With r2SCAN, we obtain for GdGa in Cmcm, no. 63 a shear modulus of 41 GPa and a Young's modulus of 101 GPa. With PBEsol, we obtain for BaPdBi in Pnma, no. 62 a theoretical band gap of 0.0 eV. Calculations on BaAuO2 in C2/m, no. 12 with r2SCAN yield a shear modulus of 26 GPa and a Young's modulus of 71 GPa. Calculations on MgGa2SiN4 in I-42m with r²SCAN+rVV10, without spin-orbit coupling, averaged at 300 K, over all directions yield a mean hole mass of 1.22 mₑ. Calculations on Ta5W4 in I4/mmm with r2SCAN yield a bulk modulus of 248 GPa. With rev-vdW-DF2, we obtain for Sn3TeSe2 in P-3m1, no. 164 a formation energy of -0.4 eV/atom. With r2SCAN, we obtain for YCu4Ge2 in P42/mnm a net magnetic moment of 0.0 μB/atom. With a search for surface states (r²SCAN), we obtain for orthorhombic BeSiN2 in Pna21 a theoretical reach of empty surface states into the gap of 1.17 eV, a theoretical reach of filled surface states into the gap of 0.41 eV and a theoretical part of the gap that surface states fill of 1.58 eV. Calculations on the (10-10) surface of ReB3 (rhenium triboride) in P-6m2, no. 187 with r2SCAN (remark: on the ReB side of (10−10), nearest to Re) yield an energy of CH4's fragments side by side in r2SCAN of -0.95 eV. Calculations on CaZr2N3 in Pnma, no. 62 with r2SCAN yield a density of 5.79 g/cm³, an energy above competing phases of 60 meV/atom, a cohesive energy of 6.42 eV/atom and a states at Fermi level of 0.17 per eV per atom. Calculations on TlAs in C2/m, no. 12 with r²SCAN+rVV10 yield a formation energy of 0.0 eV/atom. With r²SCAN+rVV10, we obtain for the (10-14) AgSnTe2 surface in R-3m, no. 166 a work function of 4.8 eV.